We ran DFT (PBEsol) on the (001) surface of wolframite-type FeMoO4 [P2/c] (9.8 Å film) and found that its work function is 5.86 eV.
When the (010) surface of Sc6SiSe5 [C2/m] (17.2 Å film) is calculated with DFT-LDA, the work function is 3.14 eV.
We ran DFT (PBEsol) on P_S (next to 3 Pt) in a sheet of Pt3VS2Se6 (on 1 of 6 sublattice sites) and found that its work function is 5.01 eV.
We ran r2SCAN meta-GGA on the (11-20) surface plane of In2Sc2S [R-3m] (3.5 Å thick) and found that its work function is 3.76 eV.
When the (10-11) surface of Sr6Pt2Pd [P-31m] (14.1 Å film) is calculated with DFT-LDA, the work function is 1.72 eV.
When the (101) surface plane of RhCa2 [I4/mcm] (11.5 Å thick) is calculated with r2SCAN+SOC, the work function is 2.92 eV.
When the (110) surface plane of In4Pd5Zr [P4/mmm] (9.4 Å thick) is calculated with r2SCAN+SOC, the work function is 4.36 eV.
When the (10-10) surface plane of Cu4Ti3Ge2 [P-62m] (10.6 Å thick) is calculated with DFT (PBEsol), the work function is 3.75 eV.
When the (11-20) surface plane of Mn2PbO6 [P-31m] (7.4 Å thick) is calculated with DFT (PBEsol) (remark: not the ground state), the work function is 6.03 eV.
We ran HSE06+D3(BJ) on an atomically thin sheet of TaSeTe [P3m1] (4-layer) (remark: doubtful) and found that its work function is 4.81 eV.
We ran HSE06 hybrid DFT on the (110) surface plane of BiAlPt2Zr2 [I-42d] (6.7 Å thick) and found that its work function is 3.95 eV.
We ran HSE06 hybrid DFT on the (100) surface plane of CoLa4Te2 [I4/mmm] (9.7 Å thick) and found that its work function is 2.58 eV.
We ran DFT (PBEsol) on the (110) surface of PdNi3B2 [Fmm2] (3.7 Å film) and found that its work function is 4.86 eV.
When the (100) surface of Mg4Rh3Cu [I4/mmm] (8.7 Å film) is calculated with HISS, the work function is 4.05 eV.
When the (100) surface of U3O8 [Cmmm] (3.5 Å film) is calculated with DFT (PBEsol) (remark: doubtful), the work function is 4.51 eV.
When the (100) surface of Pd7AlGe2 [I4/mmm] (8.0 Å film) is calculated with r2SCAN meta-GGA, the work function is 4.69 eV.